Calculated properties

Calculations on an unsupported 8-cation-layer HfO2 (112) slab cleaved from the tetragonal P42/nmc phase (indexed with a = 3.6 Å, b = 3.6 Å, c = 5.2 Å, (2×1) surface cell, unpassivated) with r2SCAN+rVV10 (remark: not checked against measurements) yield an E_rel of the parent crystal (reference: bulk monoclinic P21/c) of 127.8 meV per cation.
With one-shot HSE06 on r2SCAN+rVV10 orbitals and geometries, we obtain for a vacuum-separated Hf0.5Zr0.5O2 (101) slab containing 6 cation planes and constructed from the non-centrosymmetric orthorhombic structure (space group Pca2_1) (polar axis along c, alternating Hf and Zr planes, clean surfaces) (remark: not checked against measurements) an E_rel of the parent crystal (reference: bulk monoclinic P21/c) of 66.1 meV per cation.
Calculations on a free-standing (011) film of 8 cation layers cut from polar orthorhombic (Pca21) ZrO2 (polar axis c, with 2 × (OH⁻ added on the positive face and H⁺ added on the negative face) per 38 Å² cell) with r2SCAN+rVV10 (remark: not checked against measurements) yield an E_rel of the parent crystal (reference: bulk monoclinic P21/c) of 34.8 meV per cation.